First-principles data

Compound, Space group, Case, Method, Remark, Result, experiment
(112̄0)-oriented hexagonal ordered Sn₀.₅Ge₀.₅ surface, "P6₃/mmc, #194", 8.2 Å slab, DFT (r2SCAN), doubtful: it includes the strain energy of another functional's geometry, surface formation energy 0.6 J m⁻², -
(010)-oriented orthorhombic ordered PdGe₀.₅Si₀.₅ surface, "Pmc2₁, #26", 12.6 Å slab, DFT (r2SCAN), doubtful, mean density of states in a window of roughly ±0.2 eV centred on EF 0.371 states/eV per atom, -
SnSi3, P3m1, -, DFT (PBE), -, E_f 0.2 eV atom⁻¹, -
TaNbCN, R3m, "neutral Ta-on-Nb antisite, 28-atom cell", DFT (PBE), -, mean density of states in a window of roughly ±0.4 eV centred on EF 0.309 states/eV per atom, -
ZrTi3Si8, Amm2, -, DFT (PBEsol), -, mean density of states in a window of roughly ±0.4 eV centred on EF 0.288 states/eV per atom, -
trigonal indium gallium nitride In₂GaN₃, "P3m1, #156", "neutral point defect Gaᵢ, 36-atom cell, chemical potentials of the pure elements", DFT (LDA), doubtful: it includes the strain energy of another functional's geometry, formation energy 2.7 eV, -
(010)-oriented orthorhombic magnesium silicon nitride surface, "Pna2₁, #33", 16.2 Å slab, LAK, doubtful: it includes the strain energy of another functional's geometry, surface formation energy 2.1 J m⁻², -
TaMoS4, Pm, "sheet, 1 layer", DFT (PBE), -, mean density of states in a window of roughly ±0.2 eV centred on EF 0.434 states/eV per atom, -
zincblende gallium(III) antimonide, -, -, r2SCAN+D4, -, E_f -0.2 eV atom⁻¹, formation enthalpy -41.8 kJ/mol (298 K)
2H-gallium monoarsenide, -, "neutral point defect Fᵢ, 36-site supercell", DFT (PBEsol), -, maximum host-atom displacement 0.199 Å, -
In3AuSn, Cm, "(010) surface, 7.0 Å film", WC, -, work function 4.1 eV, -
monoclinic Y₂Lu₂SO₅, "C2, #5", -, DFT (PBE), -, V/N 16 Å3/atom, -